At the PBEsol on HSE06 geometries level, a Sn-site vacancy in cassiterite (SnO<sub>2</sub>) (charge -2, spin 1, about Ci symmetry, nucleus: Sn with 6 O at 1.96 to 2.10 Å, 3.83 Å from the atom with the most spin, mean of 2 alike) (remark: this charge is never the stable one; the isotropic part lacks core polarization) shows an isotropic ¹¹⁹Sn hyperfine coupling a of 29.4 MHz and an axial ¹¹⁹Sn hyperfine coupling b (A∥ = a + 2b) of -0.17 MHz.

According to PBEsol on HSE06 geometries, a defect pair of N at a substitutional site and Sn at a substitutional site in c-Si (charge 0, spin 1/2, about C3v symmetry, nucleus: Sn with 3 Si at 2.54 Å and 1 N at 2.84 Å, part of the defect and with the most spin) (remark: the isotropic part lacks core polarization) has an isotropic ¹¹⁹Sn hyperfine coupling a of -1498 MHz and an axial ¹¹⁹Sn hyperfine coupling b (A∥ = a + 2b) of -237 MHz.

At the r²SCAN on HSE06 geometries level, a defect pair of Sn on the Hf site and an O-site vacancy in monoclinic HfO<sub>2</sub> (space group P2<sub>1</sub>/c) (charge -1, spin 1/2, on the O site with 3 Hf at a mean 2.08 Å, about C1 symmetry, nucleus: Sn with 3 O at 2.12 to 2.44 Å, part of the defect and with the most spin) (remark: the isotropic part lacks core polarization) shows an isotropic ¹¹⁹Sn hyperfine coupling a of -9566 MHz and an axial ¹¹⁹Sn hyperfine coupling b (A∥ = a + 2b) of -304 MHz.

According to DD-PBE0 on HSE06 geometries, a defect pair of C on the Si site and Sn on the Si site in quartz (SiO<sub>2</sub>) (space group P3<sub>2</sub>21) (charge +1, spin 1/2, about C1 symmetry, nucleus: Sn with 4 O at 1.88 to 1.99 Å, part of the defect, 3.41 Å from the atom with the most spin) (remark: the isotropic part lacks core polarization) has an isotropic ¹¹⁹Sn hyperfine coupling a of -1.54 MHz and an axial ¹¹⁹Sn hyperfine coupling b (A∥ = a + 2b) of -0.69 MHz.